DFT results

[optPBE-vdW] Cu8Ti2Pt (C2/m, no. 12) (remark: doubtful: it includes the strain energy of another functional's geometry): energy relative to the composition-weighted average of Cu8Ti3 and Cu8Pt3 in their C2/m forms = -0.896 meV/atom
[optPBE-vdW] Cu8TiPt2 (Cm, no. 8) (remark: doubtful: it includes the strain energy of another functional's geometry): energy relative to the composition-weighted average of Cu8Ti3 and Cu8Pt3 in their C2/m forms = -43.84 meV/atom